DFT results

| Compound | Space group | Method | Result |
|---|---|---|---|
| tetragonal TiMn4Ga2Sn | I4/mmm, No. 139 | r2SCAN+rVV10 | maximum on-site magnetic moment 3.51 Bohr magnetons; magnetic polarization J 1.15 T; Fermi-level spin polarization magnitude 33 % |
| monoclinic NaSbO2 | P21/c, No. 14 | DFT (PBE) | ΔH_f -1.49 eV atom⁻¹ |
| tetragonal K2CuBr2Cl2 | I4/mmm, No. 139 | r2SCAN+rVV10 | ΔH_f -1.49 eV atom⁻¹ |
| cubic BiSe | Fm-3m, No. 225 | r2SCAN+rVV10 | magnetization M 0.00 Bohr magnetons per atom |
| cubic LuPt | Pm-3m, No. 221 | r2SCAN meta-GGA | magnetization M 0.00 Bohr magnetons per atom |
| trigonal Rb3LiBe4As4 | P-3m1, No. 164 | r2SCAN+rVV10 | ΔH_f -0.51 eV atom⁻¹ |
| HfVRhAl | F-43m | DFT (PBE) | V/N 16.1 Å³/atom |
| hexagonal Tl3AsO4 | P63mc, No. 186 | DFT (PBE) | magnetization M 0.00 Bohr magnetons per atom |